* Mo substituting for Si at the Σ11 (113)[11̄0] symmetric tilt grain boundary in fluorite CoSi₂, GB solute coverage = 1.07 atoms nm⁻²: r2SCAN minimum Mo–Co separation 2.33 Å, minimum Mo–Si separation 2.58 Å, change in grain boundary normal expansion with respect to the clean boundary 0.02 Å